{"compound": "a-SiO2 slab with 4.1 surface OH per nm²", "system": "reaction O-H* + Co(iPr-amd)2 → O-Co(iPr-amd)* + HiPr-amd (Co(iPr-amd)2 = bis(N,N'-diisopropylacetamidinato)cobalt) at a full inhibitor layer of (dimethylamino)trimethylsilane (bound by SiMe3(NMe2) + H* → SiC3H9* + C2H7N; 2.8 per nm²), less one molecule per cell,, 1.45 nm² cell, gas at 10 Pa", "method": "transition-state theory on rev-vdW-DF2//r2SCAN+rVV10", "remark": "not checked against measurements; one patch of a glass that a learned potential made; the slab has a lower form; with estimated vibrations", "Arrhenius activation energy of the reaction from the adsorbed state (250 °C) [eV]": 0.53, "log10 of the rate constant of the reaction from the adsorbed state in s⁻¹ (250 °C)": 5.8, "log10 of the reverse rate constant in s⁻¹ (250 °C)": 7.1, "Arrhenius activation energy of desorption of the gaseous product (250 °C) [eV]": 0.88, "log10 of the rate constant of desorption of the gaseous product in s⁻¹ (250 °C)": 10.7, "log10 of the reaction probability per collision (250 °C)": -8.0}